Calculated properties

NaLiCa2Tl2Sn2 (space group P-4m2) by optB88-vdW (remark: doubtful: it includes the strain energy of another functional's geometry) -> energy of mixing from NaCaTlSn and LiCaTlSn in the F-43m structure 1.472 meV/atom